Within rev-vdW-DF2//r2SCAN+rVV10, the reaction Zr* + F* + Zn(C2H5)2(g) → Zr(C2H5)* + ZnF(C2H5)(g) at a top Zr atom (originally bonded to 6 F) on ZrF4 in amorphous form (1.39 nm^2 surface supercell) (remark: not checked against measurements; one site of one small amorphous model) is found to have a reaction energy of ligand uptake of 0.97 eV.
Within r2SCAN+rVV10, the reaction Cd* + F* + C2H6(g) → Cd(C2H5)* + HF(g) at a top Cd atom (originally bonded to 7 F) on (111) CdF2 surface (1.50 nm^2 surface supercell) (remark: not checked against measurements; a state may be metastable) is found to have a reaction energy of ligand uptake of 2.18 eV.
The reaction Sr(NH2)* + F* + NH3(g) → Sr(NH2)2* + HF(g) at a top Sr atom (originally bonded to 7 F) on (111) SrF2 surface (1.29 nm^2 surface supercell) was studied in ωB97M-V//r2SCAN+rVV10 (remark: not checked against measurements), where its reaction energy of ligand uptake equals 1.97 eV.
Within HSE06-D3(BJ)//r2SCAN+rVV10, the reaction ZrBr2* + F* + SiBr4(g) → ZrBr3* + SiFBr3(g) at the added Zr atom (originally bonded to 6 F) on β-ZrF4(100) bearing one additional ZrF4 unit (1.54 nm^2 surface supercell) (remark: not checked against measurements; a state may be metastable) is found to have a reaction energy of ligand uptake of -0.44 eV.
Within RPBE//r2SCAN+rVV10, the reaction Ni* + Cl* + H2(g) → NiH* + HCl(g) at the added Ni atom (originally bonded to 4 Cl) on NiCl2(10-14) carrying one additional NiCl2 formula unit (1.44 nm^2 surface supercell) (remark: not checked against measurements; another spin state is close in energy; its electronic state is in doubt) is found to have a reaction energy of ligand uptake of 0.16 eV.
Within r2SCAN+rVV10, the reaction Sn(OCH3)* + F* + CH3OH(g) → Sn(OCH3)2* + HF(g) at a top Sn atom (originally bonded to 6 F) on (001) SnF4 surface (1.65 nm^2 surface supercell) (remark: not checked against measurements) is found to have a reaction energy of ligand uptake of 0.18 eV.
The reaction La(Me2amd)* + Cl* + H(Me2amd)(g) → La(Me2amd)2* + HCl(g) (Me2amd = N,N'-dimethylacetamidinate) at a top La atom (originally bonded to 8 Cl) on LaCl3(10-10) (1.96 nm² cell) was studied in HSE06-D3(BJ)//r2SCAN+rVV10 (remark: not checked against measurements), where its reaction energy of ligand uptake equals 0.49 eV.
The reaction Ti(NMe2)2* + F* + Ga(NMe2)3(g) → Ti(NMe2)3* + GaF(NMe2)2(g) at a top Ti atom (originally bonded to 4 O and 2 F) on fluorinated anatase TiO2(101) with an F coverage of 10.3 nm⁻² (1.16 nm^2 surface supercell) was studied in r2SCAN+rVV10 (remark: not checked against measurements; a state may be metastable), where its reaction energy of ligand uptake equals 1.21 eV.
Within HSE06-D3(BJ)//r2SCAN+rVV10, the reaction Y* + F* + HCl(g) → YCl* + HF(g) at the added Y atom (originally bonded to 6 F) on YF3(010) carrying one additional YF3 formula unit (1.66 nm^2 surface supercell) (remark: not checked against measurements) is found to have a reaction energy of ligand uptake of -0.03 eV.
The reaction Si(dmae)* + Hdmae(g) → Si(dmae)2* + H* (on O) (dmae = 2-dimethylaminoethoxide) at a top Si atom (originally bonded to 4 O) on a-SiO2 with 1.4 free OH/nm² (1.45 nm^2 surface supercell) was studied in ωB97M-V//r2SCAN+rVV10 (remark: not checked against measurements; a state may be metastable; another Si also takes a fifth neighbour, which the equation doesn't show; one patch of a glass that a learned potential made; the site is in a strained three-membered ring; the surface is metastable, as it has a lower form), where its reaction energy of ligand uptake equals -1.11 eV.
The reaction Zn* + F* + Hacnac(g) → Zn(acnac)* + HF(g) (acnac = 4-iminopent-2-en-2-olate) at a top Zn atom (originally bonded to 5 F) on (110) ZnF2 surface (1.65 nm^2 surface supercell) was studied in ωB97M-V//r2SCAN+rVV10 (remark: not checked against measurements), where its reaction energy of ligand uptake equals -0.65 eV.
Within RPBE//r2SCAN+rVV10, the reaction Ga(SCH3)2* + CH3SH(g) → Ga(SCH3)3* + H* (on O) at a top Ga atom (originally bonded to 3 O) on clean β-Ga2O3(010) (1.37 nm^2 surface supercell) (remark: not checked against measurements; a state may be metastable; the surface is metastable, as it has a lower form) is found to have a reaction energy of ligand uptake of -0.75 eV.
Within rev-vdW-DF2//r2SCAN+rVV10, the reaction Hf(NMe2)3* + F* + Ga(NMe2)3(g) → Hf(NMe2)4* + GaF(NMe2)2(g) at a top Hf atom (originally bonded to 6 F; already out on the surface, 6.3 Å from its lattice site) on fluorinated monoclinic HfO2(-111), with 18.3 F per nm² (in a rebuilt form of the surface, 1.31 nm² cell) (remark: not checked against measurements; includes a rearrangement of the surface; the surface has many rebuilt forms, and lower ones may exist; the surface is metastable, as it has a lower form) is found to have a reaction energy of ligand uptake of 0.28 eV.
Within rev-vdW-DF2//r2SCAN+rVV10, the reaction Cu(py)* + pyridine(g) → Cu(py)2* (py = pyridine) at a top Cu atom (originally bonded to 3 Br) on (110) CuBr surface (1.78 nm^2 surface supercell) (remark: not checked against measurements; the whole slab distorted, so it may not be the real surface) is found to have a reaction energy of ligand uptake of -0.75 eV.
The reaction Ba* + CO(g) → Ba(CO)* at a top Ba atom (originally bonded to 7 F) on (111) BaF2 surface (1.48 nm^2 surface supercell) was studied in ωB97M-V//r2SCAN+rVV10 (remark: not checked against measurements), where its reaction energy of ligand uptake equals -0.17 eV.
The reaction Al(C2H5)* + F* + C2H6(g) → Al(C2H5)2* + HF(g) at a top Al atom (originally bonded to 5 F) on (11-20)-oriented α-AlF3 (1.39 nm^2 surface supercell) was studied in rev-vdW-DF2//r2SCAN+rVV10 (remark: not checked against measurements; a state may be metastable), where its reaction energy of ligand uptake equals 3.28 eV.